First-principles data

We ran r2SCAN shifted to the HSE06 gap on Ac5Nb2O12 (C2/m) and found that its refractive index at 589 nm for light polarized along c is 1.88, its index of refraction for 589 nm light polarized perpendicular to the bc-plane is 2.13 and its refractive index along the b axis at 589 nm is 2.42.
We ran r2SCAN shifted to the HSE06 gap on CeCuSbH (P3m1, No. 156) and found that its refractive index for 589 nm light polarised normal to the c axis is 4.95 and its refractive index at 589 nm for light polarized along c is 4.61.
We ran r2SCAN shifted to the HSE06 gap on PrCuS₂ (P2₁/c, No. 14) and found that its a-axis refractive index at 589 nm is 3.02, its refractive index at 589 nm normal to the ab plane is 3.23 and its refractive index along the b axis at 589 nm is 3.26.
We ran r2SCAN shifted to the HSE06 gap on NaSbSeS (R3m, No. 160) and found that its refractive index for 589 nm light polarised normal to the c axis is 4.36 and its refractive index at 589 nm for light polarized along c is 3.38.
When AgScTe2 (R3m) is calculated with r2SCAN shifted to the HSE06 gap+SOC, the refractive index for 589 nm light polarised normal to the c axis is 3.92 and the refractive index at 589 nm for light polarized along c is 3.78.
When Sr2CoIrO6 (P-1) is calculated with r2SCAN+U shifted to the HSE06 gap, the refractive index (589 nm, 58° from c) is 2.04, the 589 nm refractive index along an indicatrix axis inclined at 12° to b is 2.24 and the n (λ = 589 nm, E at 35° to a) is 2.20.
When Na₂SnIr₂S₆ (C2/m, No. 12) is calculated with r2SCAN shifted to the HSE06 gap, the refractive index at 589 nm normal to the ab plane is 2.51, the refractive index along the b axis at 589 nm is 3.17 and the a-axis refractive index at 589 nm is 3.19.
We ran r2SCAN+rVV10 shifted to the HSE06 gap on C₃H₆O₂ (P2₁/c, No. 14) and found that its n (λ = 589 nm, E at 35° to a) is 1.48, its refractive index (589 nm, 34° from c) is 1.57 and its refractive index along the b axis at 589 nm is 1.61.
We ran r2SCAN+rVV10 shifted to the HSE06 gap on (NH₄)₂TiF₆ (P3̄m1, No. 164) and found that its refractive index for 589 nm light polarised normal to the c axis is 1.57 and its refractive index at 589 nm for light polarized along c is 1.54.
When RaTa6O16 (Amm2) is calculated with r2SCAN shifted to the HSE06 gap, the a-axis refractive index at 589 nm is 2.36, the refractive index along the b axis at 589 nm is 2.11 and the refractive index at 589 nm for light polarized along c is 2.18.
We ran r2SCAN+rVV10 shifted to the HSE06 gap on C3H5ClN4O4 (P21/c) and found that its n (λ = 589 nm, E at 14° to a) is 1.72, its refractive index along the b axis at 589 nm is 1.74 and its refractive index (589 nm, 10° from c) is 1.80.
We ran r2SCAN shifted to the HSE06 gap on RaCu2O2 (I41/amd) and found that its refractive index for 589 nm light polarised normal to the c axis is 2.35 and its refractive index at 589 nm for light polarized along c is 2.31.
We ran r2SCAN shifted to the HSE06 gap on Ag₃SbS₄ (I4̄2m, No. 121) and found that its refractive index for 589 nm light polarised normal to the c axis is 3.17 and its refractive index at 589 nm for light polarized along c is 3.16.
We ran r2SCAN+U shifted to the HSE06 gap on Y₃MoO₆ (R3̄, No. 148) and found that its refractive index for 589 nm light polarised normal to the c axis is 2.09 and its refractive index at 589 nm for light polarized along c is 2.08.
We ran r2SCAN+rVV10 shifted to the HSE06 gap on NaLi₂NpBr₆ (R3, No. 146) and found that its refractive index for 589 nm light polarised normal to the c axis is 1.80 and its refractive index at 589 nm for light polarized along c is 1.81.
When As2O3 (C2) is calculated with r2SCAN+rVV10 shifted to the HSE06 gap, the refractive index at 589 nm normal to the ab plane is 1.85, the refractive index along the b axis at 589 nm is 1.97 and the a-axis refractive index at 589 nm is 1.97. When As2O3 (claudetite) is measured, the refractive index is 1.92 (at 589 nm, anisotropic crystal).